Simulation summary

| crystal | system | functional | result |
|---|---|---|---|
| half-Heusler TiPtGe | external pressure of 3 GPa | HSE06 | calculated bandgap 1.74 eV |
| cubic CsK₂Sb | external pressure of 4.5 GPa | PBEsol | lowest Γ-point phonon frequency excluding acoustic modes (imaginary reported as negative) 74.85 cm⁻¹; directionally averaged lattice thermal conductivity κL at room temperature 1.312 W/(m K); isotopically pure lattice thermal conductivity κ_pure at room temperature, averaged over x, y and z 1.319 W/(m K) |